DFT results

crystal; space group; system; theory; remark; result
silver aluminum selenide AgAl5Se8; #111; -; GW (G0W0 from PBEsol); -; calculated band gap 2.33 eV
GdPd2Si; Pnma; (100) surface, 7.3 Å film; HISS; doubtful: it includes the strain energy of another functional's geometry; surface energy γ 1.67 J/m^2
Ca4Mg; P-421c; (110) surface, 14.9 Å film; hybrid DFT (HSE06); doubtful: it includes the strain energy of another functional's geometry; surface energy γ 0.43 J/m^2
B2 Ge1 Mn5; #69; neutral V_Ge, 32-atom cell, from the pure elements; DFT (r2SCAN); doubtful: it includes the strain energy of another functional's geometry; E_form 1.71 eV
Fe-Pt-Au compound FePt2Au; -; (11-20) film, about 8 Å thick, with Li for the outermost Au; DFT (PBEsol); -; magnetization M 0.93 μB/atom
tantalum zinc gallium carbide Ta4ZnGaC2; #187; -; hybrid DFT (HSE06); doubtful: it includes the strain energy of another functional's geometry; enthalpy of formation -0.58 eV per atom
lanthanum cobalt palladium carbide La2CoPdC; #123; neutral V_La, 30-atom cell; hybrid DFT (HSE06); -; density of states within about 0.4 eV of the Fermi energy 0.416 states/eV per atom
Pb3SnSSe3; P1; -; hybrid DFT (HSE06); -; "calculated maximum gap around the Fermi energy 0.603 eV; calculated E_gap (HOMO-LUMO) 0.603 eV"